Crystal; Space group; System; Functional; Remark; Result; measured
tetragonal NbZrTi2O8; No. 115; -; PBEsol; doubtful; "DOS near E_F (about ±0.4 eV) 0.349 states/eV per atom; spin polarisation in the vicinity of the Fermi level 59.06 %"; -
δ-molybdenum mononitride; No. 186; (0001) in-plane biaxial strain of +0.5%; LDA; -; DOS near E_F (about ±0.4 eV) 0.406 states/eV per atom; -
monoclinic ZrV3O8; No. 12; -3% [010] uniaxial strain, lateral dimensions fixed; PBEsol; -; "DOS near E_F (about ±0.4 eV) 0.501 states/eV per atom; spin polarisation in the vicinity of the Fermi level 80.45 %; maximum site-projected spin moment 0.983 Bohr magnetons; energy relative to the unstrained structure 13.10 meV/atom; σ (uniaxial, tension positive) -13.61 GPa"; -
tetragonal Nb2MoO6; No. 136; -; LAK; -; DOS near E_F (about ±0.4 eV) 0.372 states/eV per atom; -
monoclinic ordered Sn0.25Ge0.375Si0.375; No. 8; +2.4% [100] uniaxial strain, lateral dimensions fixed; LDA; -; DOS near E_F (about ±0.4 eV) 0.064 states/eV per atom; -
monoclinic Ta3W3C5; No. 8; -; SCAN; -; DOS near E_F (about ±0.4 eV) 0.360 states/eV per atom; -
HfNb5CN5; P3m1; at 4 GPa; r2SCAN; -; DOS near E_F (about ±0.4 eV) 0.388 states/eV per atom; -
orthorhombic BaVO2S; No. 25; alternating spin-up and spin-down (001) planes; PBEsol; -; "DOS near E_F (about ±0.4 eV) 0.454 states/eV per atom; maximum site-projected spin moment 0.657 Bohr magnetons; energy relative to the ferromagnetically initialized configuration 4.75 meV per V atom"; -
trigonal HfZrTi2W8; No. 156; (0001) in-plane biaxial strain of +2.4%; r2SCAN; -; "DOS near E_F (about ±0.4 eV) 0.511 states/eV per atom; energy relative to the unstrained structure 23.73 meV/atom; mean in-plane stress σ_∥ (positive = tensile) 8.590 GPa"; -
orthorhombic Hf2WTaO8; No. 65; (001) in-plane biaxial strain of -2%; PBE; doubtful; DOS near E_F (about ±0.4 eV) 0.520 states/eV per atom; -
cubic MnAl (manganese aluminum); No. 221; keeping the MnZn lattice; RPBE; doubtful; DOS near E_F (about ±0.4 eV) 1.477 states/eV per atom; -
monoclinic Ti2IrNiSi2; No. 11; -; PBE; doubtful: the average over energy may be far from the value at the Fermi level itself, and can even change the other way; DOS near E_F (about ±0.4 eV) 0.674 states/eV per atom; -
monoclinic Ag2CuAl; No. 15; -; LDA; -; DOS near E_F (about ±0.4 eV) 0.272 states/eV per atom; -
trigonal PbSi3Ge4; No. 156; (0001) in-plane biaxial strain of -4.5%; LDA; -; DOS near E_F (about ±0.4 eV) 0.249 states/eV per atom; -
TiVO4; P-421m; -1% uniaxial strain along [001]; PBEsol; -; "DOS near E_F (about ±0.4 eV) 0.392 states/eV per atom; spin polarisation in the vicinity of the Fermi level 78.30 %; maximum site-projected spin moment 0.711 Bohr magnetons; energy relative to the unstrained structure 1.134 meV/atom; σ (uniaxial, tension positive) -3.701 GPa"; -
monoclinic ZrTiTa2Ir4Si4; No. 6; (001) in-plane biaxial strain of -2%; PBE; -; "DOS near E_F (about ±0.4 eV) 0.504 states/eV per atom; energy relative to the unstrained structure 15.86 meV/atom; mean in-plane stress σ_∥ (positive = tensile) -8.430 GPa"; -
B-phase vanadium dioxide; -; uniaxial [100] strain of -1%; PBEsol; -; "DOS near E_F (about ±0.4 eV) 0.429 states/eV per atom; spin polarisation in the vicinity of the Fermi level 83.99 %; maximum site-projected spin moment 1.117 Bohr magnetons; energy relative to the unstrained structure 0.784 meV/atom; σ (uniaxial, tension positive) -2.056 GPa"; -
orthorhombic Mo3SnS8; No. 44; -; r2SCAN+D3(BJ)-ATM; -; DOS near E_F (about ±0.4 eV) 0.192 states/eV per atom; -
tetragonal PdSe (palladium(II) selenide); No. 84; uniaxial [110] strain of -3.6%; PBEsol; -; "DOS near E_F (about ±0.4 eV) 0.234 states/eV per atom; energy relative to the unstrained structure 5.463 meV/atom; σ (uniaxial, tension positive) -2.363 GPa"; -
orthorhombic ZrVO4; No. 26; keeping the TiVO4 lattice; PBEsol; -; "DOS near E_F (about ±0.4 eV) 0.234 states/eV per atom; spin polarisation in the vicinity of the Fermi level 79.12 %; maximum site-projected spin moment 0.716 Bohr magnetons"; -
TaVNbCN2; Amm2; -3% biaxial strain in the (010) plane; PBEsol; -; "DOS near E_F (about ±0.4 eV) 0.336 states/eV per atom; energy relative to the unstrained structure 37.22 meV/atom; mean in-plane stress σ_∥ (positive = tensile) -18.73 GPa"; -
Fe5Si3; P63/mcm; +1% biaxial strain in the (0001) plane; PW91; -; "DOS near E_F (about ±0.4 eV) 0.916 states/eV per atom; spin polarisation in the vicinity of the Fermi level -40.94 %; maximum site-projected spin moment 1.753 Bohr magnetons"; unstrained Fe5Si3 (D8_8 (Mn5Si3 type), P63/mcm): ordered moment 1.55 μB (for Fe, 0 K, 6g site)
orthorhombic VW2NbS8; No. 25; -; r2SCAN+D3(BJ)-ATM; -; "DOS near E_F (about ±0.4 eV) 0.173 states/eV per atom; spin polarisation in the vicinity of the Fermi level -33.87 %; maximum site-projected spin moment 1.037 Bohr magnetons"; -
klockmannite CuSe; P63/mmc; +3% biaxial strain in the (0001) plane; PBE; -; "DOS near E_F (about ±0.4 eV) 0.429 states/eV per atom; energy relative to the unstrained structure 18.36 meV/atom; mean in-plane stress σ_∥ (positive = tensile) 4.524 GPa"; -